Relaxed structures from a DFT study of Mg substituting for Si at the (211) twin boundary in C11b WSi2

They can include metastable forms and reference structures, such as a clean host or a free molecule. Learned potentials proposed many of the starting structures, and made any amorphous part.

A periodic cell (MgSi107W54), relaxed in r2SCAN with the first 27 atoms held:
162
Lattice="9.3358 3.9674 0 -2.8725 7.9348 0 0 0 25.8618" pbc="T T T"
W 0.801 2.884 0
Si 3.208 4.11 0
Si 0.976 5.38 0
Si 8.158 5.38 0
W 2.955 6.852 0
Si -1.82 8.077 0
Si 5.362 8.077 0
Si 3.13 9.347 0
W 5.109 10.819 0
Si 2.856 1.69 1.214
Si 5.011 5.657 1.214
Si 7.165 9.625 1.214
W 5.042 3.079 1.57
W 0.015 7.047 1.57
W 7.197 7.046 1.57
Si 0.013 4.447 1.991
Si 7.195 4.447 1.991
Si 2.168 8.414 1.991
Si 0.013 4.447 23.871
Si 7.195 4.447 23.871
Si 2.168 8.414 23.871
W 5.042 3.079 24.292
W 0.015 7.047 24.292
W 7.197 7.046 24.292
Si 2.856 1.69 24.648
Si 5.011 5.657 24.648
Si 7.165 9.625 24.648
Si 0.036 1.905 2.445
Si 2.191 5.872 2.444
Si 4.345 9.84 2.444
W 2.145 3.314 2.952
W 4.299 7.281 2.953
W 6.453 11.248 2.952
Si 4.287 4.71 3.423
Si -0.741 8.677 3.421
Si 6.441 8.677 3.423
Si 4.317 2.174 3.86
Si -0.711 6.141 3.861
Si 6.471 6.141 3.862
W -0.717 3.568 4.336
W 6.465 3.569 4.336
W 1.438 7.536 4.335
Si 1.433 4.985 4.837
Si 8.613 4.984 4.838
Si 3.588 8.952 4.839
Si 1.445 2.44 5.263
Si 3.601 6.408 5.265
Si 5.753 10.374 5.266
W 3.596 3.838 5.758
W -1.434 7.802 5.754
W 5.751 7.803 5.762
Si -1.438 5.234 6.231
Si 5.744 5.236 6.232
Si 0.717 9.203 6.226
Si 5.75 2.7 6.698
Si 0.724 6.666 6.691
Si 7.904 6.665 6.697
W 0.716 4.096 7.149
W 7.9 4.096 7.154
W 2.874 8.065 7.153
Si 0.714 1.527 7.653
Si 2.872 5.497 7.66
Si 5.022 9.459 7.66
Si 2.881 2.952 8.083
Si -2.146 6.913 8.084
Si 5.036 6.913 8.095
W 5.035 4.367 8.573
W -0.003 8.326 8.553
W 7.184 8.329 8.588
Si 0.003 5.763 9.057
Si 7.176 5.756 9.072
Si 2.145 9.734 9.056
Si 0.03 3.225 9.498
Si 7.209 3.217 9.505
Si 2.184 7.199 9.512
W 0.018 0.653 9.954
W 2.168 4.623 9.952
W 4.325 8.587 9.964
Si 2.128 2.065 10.459
Si 4.273 6.032 10.528
Si 6.435 9.997 10.489
Si 4.304 3.483 10.932
Si -0.733 7.457 10.923
Si 6.469 7.459 10.953
W 1.342 8.859 11.307
W 6.47 4.834 11.363
W -0.699 4.856 11.353
Si -0.67 2.268 11.705
Si 1.467 6.257 11.698
Si 3.605 10.188 11.716
W 1.351 1.086 12.931
Si 3.344 2.55 12.931
Si 1.141 3.831 12.928
Si 8.299 3.785 12.931
W 3.521 4.998 12.931
Si -1.639 6.527 12.932
Si 5.508 6.502 12.931
Mg 3.307 7.8 12.931
W 5.778 9.058 12.931
Si 3.604 10.188 14.146
Si -0.67 2.267 14.158
Si 1.467 6.255 14.164
W 6.47 4.833 14.5
W -0.699 4.855 14.509
W 1.342 8.859 14.556
Si 4.304 3.483 14.931
Si -0.734 7.457 14.94
Si 6.468 7.458 14.91
Si 4.272 6.032 15.334
Si 2.128 2.065 15.403
Si 6.435 9.997 15.373
W 0.018 0.652 15.908
W 2.168 4.622 15.911
W 4.324 8.587 15.898
Si 0.03 3.224 16.364
Si 7.208 3.217 16.357
Si 2.183 7.198 16.35
Si 0.002 5.762 16.805
Si 7.175 5.756 16.79
Si 2.145 9.734 16.806
W 5.035 4.367 17.288
W -0.004 8.325 17.309
W 7.184 8.329 17.274
Si 2.881 2.951 17.779
Si -2.146 6.912 17.778
Si 5.036 6.913 17.767
Si 0.714 1.526 18.21
Si 2.872 5.497 18.202
Si 5.022 9.459 18.202
W 0.716 4.096 18.713
W 7.9 4.096 18.709
W 2.874 8.065 18.709
Si 5.749 2.7 19.164
Si 0.724 6.666 19.171
Si 7.904 6.665 19.165
Si -1.438 5.234 19.631
Si 5.744 5.236 19.631
Si 0.717 9.203 19.636
W 3.596 3.838 20.104
W -1.434 7.802 20.108
W 5.751 7.803 20.1
Si 1.445 2.44 20.599
Si 3.601 6.408 20.597
Si 5.753 10.374 20.596
Si 1.433 4.985 21.026
Si 8.613 4.984 21.024
Si 3.588 8.952 21.023
W -0.717 3.568 21.526
W 6.465 3.569 21.526
W 1.438 7.536 21.527
Si 4.317 2.174 22.002
Si -0.711 6.141 22.002
Si 6.471 6.141 22
Si 4.287 4.71 22.439
Si -0.741 8.677 22.44
Si 6.441 8.677 22.438
W 2.145 3.314 22.91
W 4.3 7.281 22.909
W 6.453 11.248 22.91
Si 0.037 1.905 23.418
Si 2.192 5.872 23.418
Si 4.345 9.84 23.418

A periodic cell (MgSi107W54), relaxed in r2SCAN with the first 27 atoms held:
162
Lattice="9.3358 3.9674 0 -2.8725 7.9348 0 0 0 25.8618" pbc="T T T"
W 0.801 2.884 0
Si 3.208 4.11 0
Si 0.976 5.38 0
Si 8.158 5.38 0
W 2.955 6.852 0
Si -1.82 8.077 0
Si 5.362 8.077 0
Si 3.13 9.347 0
W 5.109 10.819 0
Si 2.856 1.69 1.214
Si 5.011 5.657 1.214
Si 7.165 9.625 1.214
W 5.042 3.079 1.57
W 0.015 7.047 1.57
W 7.197 7.046 1.57
Si 0.013 4.447 1.991
Si 7.195 4.447 1.991
Si 2.168 8.414 1.991
Si 0.013 4.447 23.871
Si 7.195 4.447 23.871
Si 2.168 8.414 23.871
W 5.042 3.079 24.292
W 0.015 7.047 24.292
W 7.197 7.046 24.292
Si 2.856 1.69 24.648
Si 5.011 5.657 24.648
Si 7.165 9.625 24.648
Si 0.037 1.905 2.446
Si 2.192 5.874 2.445
Si 4.345 9.841 2.445
W 4.301 7.283 2.949
W 6.454 11.25 2.948
W 2.146 3.316 2.951
Si 4.287 4.712 3.426
Si -0.739 8.68 3.426
Si 6.442 8.68 3.423
Si 4.317 2.176 3.862
Si -0.71 6.144 3.864
Si 6.473 6.142 3.862
W -0.717 3.57 4.329
W 6.465 3.57 4.333
W 1.44 7.54 4.331
Si 1.433 4.988 4.834
Si 8.617 4.987 4.839
Si 3.588 8.957 4.838
Si 1.444 2.441 5.272
Si 3.6 6.413 5.264
Si 5.756 10.377 5.265
W 3.596 3.84 5.76
W -1.438 7.806 5.754
W 5.754 7.806 5.757
Si -1.437 5.239 6.23
Si 5.747 5.237 6.23
Si 0.719 9.21 6.232
Si 5.749 2.701 6.703
Si 0.72 6.672 6.703
Si 7.911 6.663 6.693
W 0.714 4.102 7.133
W 7.902 4.098 7.144
W 2.881 8.074 7.145
Si 2.873 5.511 7.638
Si 0.735 1.524 7.697
Si 5.02 9.464 7.657
Si 2.866 2.957 8.12
Si -2.148 6.913 8.09
Si 5.037 6.92 8.084
W 0.018 8.288 8.534
W 5.037 4.373 8.575
W 7.188 8.325 8.581
Si -0.006 5.773 9.069
Si 7.171 5.761 9.064
Si 2.109 9.723 9.09
Si 0.028 3.244 9.472
Si 7.2 3.218 9.495
Si 2.187 7.196 9.499
W 2.182 4.708 9.925
W -0.061 0.593 9.967
W 4.329 8.588 9.963
Si 4.284 6.039 10.475
Si 6.432 9.986 10.48
Mg 2.071 2.126 10.567
Si 4.28 3.505 10.932
Si 6.462 7.45 10.94
Si -0.729 7.486 10.932
W -0.727 4.855 11.365
W 6.44 4.854 11.363
W 1.486 8.785 11.414
Si -0.637 2.268 11.692
Si 1.46 6.247 11.713
Si 3.622 10.209 11.7
Si 3.339 2.527 12.923
Si 8.294 3.815 12.883
Si -1.688 6.509 12.932
Si 5.489 6.514 12.923
Si 3.266 7.776 12.938
W 5.663 9.006 12.945
W 1.339 1.049 13.028
Si 1.113 3.806 12.959
W 3.51 5.043 12.963
Si -0.7 2.253 14.154
Si 1.468 6.241 14.159
Si 3.618 10.196 14.151
W -0.722 4.842 14.508
W 6.456 4.842 14.5
W 1.427 8.812 14.531
Si 4.296 3.475 14.922
Si -0.728 7.437 14.939
Si 6.454 7.444 14.921
Si 2.126 2.05 15.39
Si 4.278 6.018 15.378
Si 6.431 9.986 15.381
W 0.014 0.644 15.915
W 2.17 4.612 15.905
W 4.325 8.578 15.9
Si 0.027 3.212 16.363
Si 7.209 3.216 16.357
Si 2.182 7.181 16.368
Si -0.002 5.748 16.801
Si 7.179 5.749 16.796
Si 2.151 9.72 16.803
W 5.031 4.357 17.28
W 0.002 8.322 17.289
W 7.184 8.322 17.279
Si 2.882 2.941 17.778
Si -2.146 6.907 17.779
Si 5.036 6.909 17.775
Si 0.713 1.519 18.209
Si 2.869 5.486 18.207
Si 5.023 9.454 18.204
W 0.718 4.089 18.71
W 7.898 4.089 18.71
W 2.873 8.057 18.71
Si 5.751 2.692 19.169
Si 0.724 6.659 19.171
Si 7.905 6.659 19.168
Si -1.437 5.228 19.632
Si 5.744 5.229 19.631
Si 0.717 9.196 19.634
W 3.597 3.831 20.101
W -1.431 7.798 20.102
W 5.751 7.798 20.099
Si 1.446 2.436 20.599
Si 3.6 6.403 20.598
Si 5.754 10.37 20.598
Si 1.433 4.98 21.026
Si 8.614 4.98 21.025
Si 3.588 8.948 21.026
W -0.717 3.565 21.525
W 6.465 3.565 21.526
W 1.438 7.532 21.526
Si 4.317 2.171 22.003
Si -0.71 6.138 22.003
Si 6.471 6.138 22.002
Si 4.287 4.707 22.44
Si -0.74 8.674 22.44
Si 6.441 8.674 22.439
W 2.145 3.311 22.907
W 4.3 7.278 22.907
W 6.453 11.246 22.907
Si 0.037 1.903 23.419
Si 2.192 5.871 23.42
Si 4.346 9.838 23.42

A periodic cell (MgSi107W54), relaxed in r2SCAN with the first 27 atoms held:
162
Lattice="9.3358 3.9674 0 -2.8725 7.9348 0 0 0 25.8618" pbc="T T T"
W 0.801 2.884 0
Si 3.208 4.11 0
Si 0.976 5.38 0
Si 8.158 5.38 0
W 2.955 6.852 0
Si -1.82 8.077 0
Si 5.362 8.077 0
Si 3.13 9.347 0
W 5.109 10.819 0
Si 2.856 1.69 1.214
Si 5.011 5.657 1.214
Si 7.165 9.625 1.214
W 5.042 3.079 1.57
W 0.015 7.047 1.57
W 7.197 7.046 1.57
Si 0.013 4.447 1.991
Si 7.195 4.447 1.991
Si 2.168 8.414 1.991
Si 0.013 4.447 23.871
Si 7.195 4.447 23.871
Si 2.168 8.414 23.871
W 5.042 3.079 24.292
W 0.015 7.047 24.292
W 7.197 7.046 24.292
Si 2.856 1.69 24.648
Si 5.011 5.657 24.648
Si 7.165 9.625 24.648
Si 0.029 1.904 2.445
Si 2.183 5.872 2.446
Si 4.337 9.839 2.446
W 6.443 11.247 2.95
W 2.135 3.313 2.951
W 4.289 7.28 2.951
Si 4.275 4.71 3.422
Si -0.751 8.678 3.421
Si 6.429 8.677 3.421
Si 4.303 2.174 3.859
Si -0.724 6.141 3.859
Si 6.457 6.141 3.859
W -0.733 3.568 4.332
W 6.449 3.569 4.335
W 1.422 7.537 4.336
Si 1.412 4.985 4.838
Si 8.595 4.984 4.834
Si 3.567 8.952 4.838
Si 1.425 2.441 5.265
Si 3.577 6.407 5.263
Si 5.734 10.373 5.263
W 3.571 3.837 5.755
W -1.458 7.803 5.75
W 5.722 7.802 5.753
Si -1.464 5.235 6.228
Si 5.718 5.238 6.229
Si 0.688 9.205 6.227
Si 5.719 2.701 6.692
Si 0.69 6.662 6.7
Si 7.875 6.664 6.687
W 0.681 4.097 7.146
W 7.87 4.095 7.149
W 2.841 8.064 7.157
Si 0.682 1.524 7.649
Si 2.837 5.495 7.651
Si 4.99 9.459 7.652
Si 2.84 2.958 8.102
Si -2.172 6.911 8.08
Si 4.995 6.915 8.093
W 5 4.371 8.566
W -0.04 8.332 8.556
W 7.14 8.328 8.552
Si 2.112 9.74 9.046
Si -0.03 5.75 9.105
Si 7.134 5.758 9.055
Si -0.025 3.213 9.486
Si 7.165 3.224 9.492
Si 2.119 7.2 9.511
W 2.134 4.564 9.925
W -0.028 0.639 9.963
W 4.281 8.588 9.973
Si 2.083 2.066 10.468
Si 4.183 6.018 10.514
Si 6.389 9.991 10.457
Si 4.262 3.492 10.937
Si 6.399 7.444 10.917
Si -0.761 7.478 10.916
W -0.867 4.787 11.338
W 6.408 4.857 11.345
W 1.387 8.916 11.324
Si -0.746 2.264 11.695
Si 3.58 10.229 11.698
Mg 1.344 6.288 11.802
Si 1.123 3.836 12.776
Si 3.259 7.795 12.845
W 1.345 1.088 12.936
Si 8.29 3.822 12.86
Si -1.67 6.513 12.922
Si 5.501 6.526 12.941
W 5.647 9.025 12.938
Si 3.332 2.559 12.968
W 3.567 5.028 12.992
Si -0.631 2.277 14.148
Si 3.65 10.196 14.153
Si 1.597 6.197 14.257
W -0.65 4.854 14.473
W 6.506 4.852 14.492
W 1.467 8.804 14.506
Si 4.347 3.476 14.926
Si -0.686 7.445 14.905
Si 6.503 7.458 14.911
Si 2.171 2.048 15.392
Si 4.32 6.021 15.381
Si 6.473 9.99 15.356
W 0.062 0.648 15.901
W 4.366 8.583 15.906
W 2.227 4.598 15.959
Si 0.077 3.22 16.35
Si 7.254 3.22 16.35
Si 2.229 7.191 16.391
Si 0.041 5.754 16.794
Si 7.22 5.755 16.786
Si 2.191 9.719 16.796
W 5.078 4.356 17.278
W 0.044 8.321 17.282
W 7.229 8.329 17.262
Si 2.924 2.934 17.792
Si -2.109 6.911 17.768
Si 5.077 6.912 17.775
Si 0.746 1.521 18.201
Si 2.91 5.488 18.221
Si 5.058 9.458 18.199
W 0.746 4.089 18.714
W 7.932 4.092 18.705
W 2.907 8.06 18.717
Si 5.782 2.694 19.167
Si 0.753 6.659 19.171
Si 7.935 6.662 19.162
Si -1.409 5.23 19.628
Si 5.774 5.23 19.631
Si 0.746 9.194 19.636
W 3.624 3.832 20.104
W -1.406 7.799 20.098
W 5.778 7.801 20.096
Si 1.467 2.437 20.597
Si 3.624 6.405 20.601
Si 5.777 10.373 20.594
Si 1.453 4.98 21.027
Si 8.634 4.982 21.023
Si 3.61 8.95 21.029
W -0.701 3.565 21.526
W 6.483 3.566 21.526
W 1.455 7.532 21.528
Si 4.332 2.171 22.003
Si -0.697 6.139 22
Si 6.486 6.139 22
Si 4.3 4.708 22.44
Si -0.729 8.675 22.438
Si 6.454 8.676 22.438
W 2.155 3.313 22.908
W 4.311 7.281 22.909
W 6.464 11.248 22.907
Si 0.044 1.904 23.42
Si 2.2 5.871 23.422
Si 4.354 9.84 23.422

A periodic cell (MgSi107W54), relaxed in r2SCAN with the first 27 atoms held:
162
Lattice="9.3358 3.9674 0 -2.8725 7.9348 0 0 0 25.8618" pbc="T T T"
W 0.801 2.884 0
Si 3.208 4.11 0
Si 0.976 5.38 0
Si 8.158 5.38 0
W 2.955 6.852 0
Si -1.82 8.077 0
Si 5.362 8.077 0
Si 3.13 9.347 0
W 5.109 10.819 0
Si 2.856 1.69 1.214
Si 5.011 5.657 1.214
Si 7.165 9.625 1.214
W 5.042 3.079 1.57
W 0.015 7.047 1.57
W 7.197 7.046 1.57
Si 0.013 4.447 1.991
Si 7.195 4.447 1.991
Si 2.168 8.414 1.991
Si 0.013 4.447 23.871
Si 7.195 4.447 23.871
Si 2.168 8.414 23.871
W 5.042 3.079 24.292
W 0.015 7.047 24.292
W 7.197 7.046 24.292
Si 2.856 1.69 24.648
Si 5.011 5.657 24.648
Si 7.165 9.625 24.648
Si 0.041 1.906 2.445
Si 2.195 5.873 2.445
Si 4.35 9.841 2.445
W 2.151 3.316 2.95
W 6.46 11.251 2.949
W 4.305 7.283 2.95
Si 4.295 4.713 3.424
Si -0.732 8.679 3.427
Si 6.449 8.68 3.425
Si 4.326 2.176 3.861
Si -0.702 6.143 3.864
Si 6.48 6.143 3.862
W -0.705 3.571 4.334
W 6.476 3.57 4.333
W 1.449 7.538 4.333
Si 1.445 4.987 4.838
Si 8.627 4.987 4.837
Si 3.599 8.954 4.84
Si 1.46 2.443 5.265
Si 3.614 6.411 5.268
Si 5.77 10.379 5.268
W 3.613 3.843 5.754
W -1.42 7.805 5.758
W 5.765 7.806 5.755
Si -1.425 5.243 6.239
Si 5.762 5.239 6.233
Si 0.735 9.21 6.23
Si 5.77 2.701 6.694
Si 0.744 6.665 6.692
Si 7.92 6.668 6.694
W 7.918 4.097 7.142
W 0.736 4.104 7.151
W 2.898 8.064 7.156
Si 0.735 1.537 7.652
Si 2.887 5.498 7.666
Si 5.052 9.469 7.657
Si 2.906 2.952 8.085
Si -2.103 6.931 8.131
Si 5.054 6.92 8.085
W 0.056 8.366 8.516
W 5.057 4.373 8.58
W 7.196 8.329 8.573
Si 0.022 5.729 9.068
Si 7.205 5.768 9.065
Si 2.181 9.739 9.061
Si 0.054 3.215 9.51
Si 7.227 3.226 9.494
Si 2.178 7.203 9.525
W -0.03 0.685 9.936
W 2.21 4.596 9.967
W 4.359 8.59 9.957
Si 2.145 2.019 10.493
Si 4.298 6.028 10.474
Si 6.465 9.994 10.495
Si 4.326 3.485 10.945
Mg -0.658 7.435 10.898
Si 6.473 7.454 10.942
W -0.701 4.789 11.399
W 6.471 4.855 11.364
W 1.552 8.864 11.397
Si -0.667 2.273 11.713
Si 1.508 6.225 11.71
Si 3.662 10.215 11.697
Si 3.314 2.543 12.905
Si 8.296 3.824 12.928
W 3.496 5.049 12.947
Si -1.699 6.515 12.911
Si 5.489 6.511 12.914
W 1.3 1.12 13.022
Si 1.101 3.806 12.993
Si 3.277 7.774 13.001
W 5.649 9.001 12.963
Si -0.715 2.27 14.176
Si 1.42 6.234 14.161
Si 3.59 10.204 14.151
W -0.761 4.848 14.53
W 6.429 4.845 14.504
W 1.399 8.817 14.513
Si 4.267 3.477 14.92
Si 6.428 7.442 14.93
Si -0.764 7.452 14.929
Si 2.092 2.056 15.385
Si 4.252 6.017 15.381
Si 6.408 9.989 15.387
W -0.017 0.644 15.923
W 2.145 4.616 15.902
W 4.294 8.576 15.892
Si 0 3.217 16.373
Si 7.183 3.215 16.363
Si 2.153 7.184 16.366
Si 7.152 5.75 16.801
Si -0.03 5.755 16.806
Si 2.123 9.719 16.797
W 5.006 4.355 17.28
W -0.022 8.324 17.288
W 7.155 8.323 17.288
Si 2.859 2.943 17.778
Si -2.169 6.909 17.782
Si 5.013 6.91 17.776
Si 0.693 1.52 18.213
Si 2.848 5.488 18.207
Si 5.001 9.454 18.207
W 0.699 4.092 18.712
W 7.877 4.089 18.713
W 2.854 8.059 18.708
Si 5.732 2.692 19.169
Si 0.705 6.661 19.171
Si 7.886 6.66 19.171
Si -1.454 5.229 19.636
Si 5.726 5.229 19.633
Si 0.701 9.198 19.634
W 3.581 3.832 20.101
W -1.446 7.799 20.104
W 5.734 7.798 20.102
Si 1.432 2.436 20.6
Si 3.587 6.404 20.599
Si 5.74 10.37 20.599
Si 1.421 4.981 21.028
Si 8.602 4.98 21.027
Si 3.575 8.948 21.026
W -0.727 3.565 21.526
W 6.454 3.565 21.526
W 1.428 7.533 21.526
Si 4.308 2.171 22.003
Si -0.719 6.138 22.004
Si 6.462 6.138 22.003
Si 4.279 4.707 22.441
Si -0.747 8.674 22.441
Si 6.434 8.674 22.441
W 2.139 3.311 22.908
W 4.293 7.278 22.907
W 6.447 11.245 22.907
Si 0.033 1.903 23.419
Si 2.187 5.871 23.419
Si 4.341 9.838 23.419

A periodic cell (MgSi107W54), relaxed in r2SCAN with the first 27 atoms held:
162
Lattice="9.3358 3.9674 0 -2.8725 7.9348 0 0 0 25.8618" pbc="T T T"
W 0.801 2.884 0
Si 3.208 4.11 0
Si 0.976 5.38 0
Si 8.158 5.38 0
W 2.955 6.852 0
Si -1.82 8.077 0
Si 5.362 8.077 0
Si 3.13 9.347 0
W 5.109 10.819 0
Si 2.856 1.69 1.214
Si 5.011 5.657 1.214
Si 7.165 9.625 1.214
W 5.042 3.079 1.57
W 0.015 7.047 1.57
W 7.197 7.046 1.57
Si 0.013 4.447 1.991
Si 7.195 4.447 1.991
Si 2.168 8.414 1.991
Si 0.013 4.447 23.871
Si 7.195 4.447 23.871
Si 2.168 8.414 23.871
W 5.042 3.079 24.292
W 0.015 7.047 24.292
W 7.197 7.046 24.292
Si 2.856 1.69 24.648
Si 5.011 5.657 24.648
Si 7.165 9.625 24.648
Si 0.034 1.904 2.448
Si 2.187 5.872 2.45
Si 4.344 9.84 2.446
W 4.298 7.281 2.948
W 6.451 11.248 2.949
W 2.142 3.313 2.951
Si 4.284 4.71 3.424
Si -0.742 8.677 3.425
Si 6.438 8.677 3.427
Si 4.313 2.173 3.861
Si -0.713 6.141 3.866
Si 6.467 6.141 3.865
W -0.722 3.567 4.331
W 6.463 3.571 4.33
W 1.429 7.534 4.33
Si 1.422 4.988 4.845
Si 8.61 4.984 4.841
Si 3.582 8.956 4.837
Si 1.437 2.438 5.266
Si 3.595 6.404 5.262
Si 5.749 10.374 5.267
W 3.586 3.839 5.758
W -1.439 7.798 5.753
W 5.749 7.8 5.763
Si -1.442 5.237 6.233
Si 5.733 5.236 6.24
Si 0.708 9.208 6.231
Si 5.741 2.696 6.698
Si 0.733 6.674 6.736
Si 7.888 6.662 6.694
W 0.694 4.086 7.146
W 2.886 8.093 7.084
W 7.891 4.1 7.155
Si 0.703 1.526 7.66
Si 2.857 5.457 7.657
Si 5.012 9.466 7.657
Si 2.869 2.941 8.097
Si -2.163 6.911 8.087
Si 4.977 6.918 8.114
W 5.027 4.341 8.585
W 7.17 8.324 8.578
W -0.076 8.359 8.555
Si -0.022 5.739 9.078
Si 7.157 5.754 9.064
Si 2.135 9.687 9.085
Si 0.003 3.208 9.498
Si 7.192 3.217 9.5
Mg 2.169 7.153 9.465
W -0.008 0.642 9.989
W 2.144 4.544 10.018
W 4.373 8.624 10.003
Si 2.107 2.047 10.483
Si 4.255 6.006 10.5
Si 6.425 9.995 10.472
Si 4.29 3.469 10.948
Si 6.444 7.446 10.944
Si -0.703 7.453 10.924
W -0.765 4.837 11.367
W 6.434 4.855 11.366
W 1.39 8.861 11.42
Si -0.715 2.271 11.711
Si 1.448 6.227 11.706
Si 3.598 10.223 11.715
Si 3.263 7.789 12.847
W 1.352 1.075 12.943
Si 1.118 3.82 12.859
Si 8.297 3.817 12.889
Si -1.685 6.519 12.924
Si 5.485 6.518 12.943
W 5.665 9.014 12.946
Si 3.336 2.55 12.961
W 3.521 5.037 12.969
Si -0.664 2.271 14.152
Si 1.497 6.24 14.151
Si 3.635 10.197 14.154
W 6.482 4.849 14.502
W -0.698 4.852 14.495
W 1.454 8.813 14.521
Si 4.321 3.485 14.928
Si -0.709 7.45 14.917
Si 6.475 7.453 14.917
Si 2.144 2.056 15.379
Si 4.295 6.027 15.379
Si 6.451 9.994 15.371
W 0.036 0.651 15.902
W 2.189 4.619 15.91
W 4.347 8.586 15.908
Si 0.049 3.223 16.354
Si 7.23 3.221 16.356
Si 2.204 7.188 16.36
Si 0.016 5.758 16.792
Si 7.197 5.757 16.793
Si 2.17 9.724 16.8
W 5.05 4.363 17.278
W 0.02 8.329 17.279
W 7.205 8.33 17.273
Si 2.897 2.947 17.775
Si -2.129 6.914 17.772
Si 5.053 6.914 17.774
Si 0.729 1.525 18.202
Si 2.884 5.492 18.204
Si 5.039 9.46 18.203
W 0.73 4.094 18.707
W 7.913 4.095 18.706
W 2.886 8.062 18.709
Si 5.765 2.696 19.167
Si 0.737 6.664 19.166
Si 7.918 6.665 19.165
Si -1.425 5.233 19.629
Si 5.757 5.233 19.63
Si 0.729 9.2 19.63
W 3.608 3.835 20.098
W -1.42 7.802 20.098
W 5.762 7.803 20.097
Si 1.455 2.44 20.596
Si 3.61 6.407 20.596
Si 5.764 10.375 20.596
Si 1.442 4.983 21.024
Si 8.623 4.984 21.023
Si 3.596 8.951 21.025
W -0.709 3.568 21.524
W 6.473 3.568 21.525
W 1.445 7.535 21.524
Si 4.323 2.173 22.001
Si -0.704 6.141 22
Si 6.478 6.141 22.001
Si 4.292 4.709 22.439
Si -0.735 8.677 22.438
Si 6.447 8.677 22.438
W 2.149 3.313 22.906
W 4.304 7.28 22.906
W 6.458 11.248 22.906
Si 0.041 1.905 23.419
Si 2.195 5.872 23.419
Si 4.35 9.84 23.419

A periodic cell (MgSi107W54), relaxed in r2SCAN with the first 27 atoms held:
162
Lattice="9.3358 3.9674 0 -2.8725 7.9348 0 0 0 25.8618" pbc="T T T"
W 0.801 2.884 0
Si 3.208 4.11 0
Si 0.976 5.38 0
Si 8.158 5.38 0
W 2.955 6.852 0
Si -1.82 8.077 0
Si 5.362 8.077 0
Si 3.13 9.347 0
W 5.109 10.819 0
Si 2.856 1.69 1.214
Si 5.011 5.657 1.214
Si 7.165 9.625 1.214
W 5.042 3.079 1.57
W 0.015 7.047 1.57
W 7.197 7.046 1.57
Si 0.013 4.447 1.991
Si 7.195 4.447 1.991
Si 2.168 8.414 1.991
Si 0.013 4.447 23.871
Si 7.195 4.447 23.871
Si 2.168 8.414 23.871
W 5.042 3.079 24.292
W 0.015 7.047 24.292
W 7.197 7.046 24.292
Si 2.856 1.69 24.648
Si 5.011 5.657 24.648
Si 7.165 9.625 24.648
Si 0.036 1.905 2.445
Si 2.19 5.872 2.445
Si 4.345 9.84 2.445
W 2.145 3.313 2.954
W 4.299 7.28 2.954
W 6.454 11.248 2.954
Si 4.287 4.709 3.424
Si -0.74 8.676 3.423
Si 6.441 8.677 3.423
Si 4.316 2.173 3.861
Si -0.711 6.141 3.861
Si 6.471 6.141 3.861
W -0.717 3.568 4.337
W 6.465 3.568 4.337
W 1.438 7.535 4.337
Si 1.433 4.983 4.839
Si 8.614 4.984 4.839
Si 3.587 8.951 4.838
Si 1.446 2.439 5.266
Si 3.6 6.406 5.265
Si 5.754 10.374 5.266
W 3.597 3.836 5.762
W -1.432 7.802 5.76
W 5.75 7.803 5.762
Si -1.438 5.234 6.231
Si 5.745 5.235 6.23
Si 0.716 9.201 6.234
Si 5.75 2.697 6.697
Si 0.723 6.663 6.696
Si 7.904 6.664 6.697
W 0.715 4.093 7.151
W 7.897 4.095 7.154
W 2.873 8.062 7.151
Si 0.714 1.524 7.658
Si 2.867 5.492 7.658
Si 5.024 9.461 7.659
Si 2.877 2.943 8.092
Si -2.146 6.914 8.089
Si 5.033 6.916 8.092
W 5.03 4.363 8.585
W -0.007 8.329 8.573
W 7.184 8.327 8.579
Si -0.008 5.758 9.066
Si 7.179 5.759 9.067
Si 2.15 9.722 9.057
Si 0.038 3.217 9.504
Si 7.209 3.22 9.51
Si 2.183 7.188 9.503
W 2.164 4.62 9.949
W 0.014 0.647 9.957
W 4.334 8.592 9.958
Si 2.137 2.045 10.517
Si 4.266 6.038 10.505
Si 6.427 9.995 10.484
Si 4.312 3.51 10.911
Si -0.734 7.452 10.949
Si 6.449 7.454 10.935
W 1.458 8.77 11.302
W -0.738 4.848 11.353
W 6.473 4.861 11.363
Si -0.696 2.27 11.69
Si 1.454 6.246 11.69
Si 3.588 10.204 11.716
W 1.248 1.038 12.931
Mg 3.281 2.591 12.932
Si 1.051 3.844 12.931
Si 8.287 3.808 12.93
W 3.493 5.158 12.931
Si -1.707 6.505 12.932
Si 5.505 6.531 12.932
Si 3.243 7.765 12.93
W 5.643 9.021 12.931
Si 3.588 10.203 14.147
Si -0.697 2.27 14.173
Si 1.453 6.245 14.172
W -0.738 4.848 14.509
W 6.473 4.86 14.499
W 1.458 8.769 14.561
Si -0.734 7.452 14.914
Si 6.449 7.454 14.927
Si 4.312 3.51 14.951
Si 2.137 2.045 15.345
Si 4.265 6.038 15.357
Si 6.427 9.995 15.378
W 0.013 0.647 15.906
W 2.163 4.62 15.914
W 4.334 8.592 15.905
Si 0.038 3.217 16.359
Si 7.209 3.22 16.352
Si 2.183 7.187 16.359
Si -0.008 5.758 16.796
Si 7.179 5.759 16.796
Si 2.15 9.722 16.805
W 5.03 4.363 17.277
W -0.007 8.328 17.289
W 7.184 8.327 17.283
Si 2.876 2.943 17.77
Si -2.146 6.913 17.773
Si 5.032 6.915 17.77
Si 0.714 1.524 18.204
Si 2.867 5.492 18.204
Si 5.024 9.461 18.204
W 0.715 4.093 18.712
W 7.897 4.095 18.709
W 2.873 8.062 18.712
Si 5.749 2.697 19.166
Si 0.723 6.663 19.166
Si 7.904 6.664 19.166
Si -1.438 5.233 19.631
Si 5.745 5.235 19.633
Si 0.716 9.201 19.628
W 3.597 3.836 20.1
W -1.432 7.802 20.102
W 5.75 7.803 20.1
Si 1.446 2.439 20.596
Si 3.6 6.406 20.597
Si 5.754 10.374 20.596
Si 1.433 4.983 21.024
Si 8.614 4.984 21.024
Si 3.587 8.951 21.025
W -0.717 3.568 21.526
W 6.465 3.568 21.526
W 1.438 7.535 21.526
Si 4.316 2.173 22.001
Si -0.71 6.14 22.001
Si 6.471 6.141 22.001
Si 4.287 4.709 22.438
Si -0.74 8.677 22.438
Si 6.441 8.677 22.439
W 2.145 3.313 22.907
W 4.3 7.28 22.908
W 6.454 11.248 22.908
Si 0.037 1.905 23.417
Si 2.191 5.872 23.417
Si 4.345 9.839 23.418
